First-principles data

Ba2 Se1 Sr2 Te3 in Cmmm, No. 65 by DFT-HSE06 => hole mass (harmonic mean over directions) 0.407 m_e, energy of mixing from Ba4SeTe3 and Sr4SeTe3 in the Cmmm structure 14.65 meV/atom
TlNbOBr4 in C2 by r²SCAN+rVV10 => hole mass (harmonic mean over directions) 0.596 m_e
Au1 Cs2 P1 in Cmcm, No. 63 by TASK => hole mass (harmonic mean over directions) 1.035 m_e
N1 O1 Sb1 in Cc, No. 9 by DFT-HSE06 => hole mass (harmonic mean over directions) 2.530 m_e